Crystal & Space group & Case & Theory & Remark & ΔE_sub [eV] \\
\hline
TaNb4VN6 & R3 & Ti substituting for V, 1 in 4 & r²SCAN-L & doubtful: it includes the strain energy of another functional's geometry & -1.3 \\
Ti₇CuAl₆ & P2/m, monoclinic & molybdenum-on-titanium substitution (site 2 of 4), site fraction 1/14 & mBEEF & doubtful: it includes the strain energy of another functional's geometry & 0.3 \\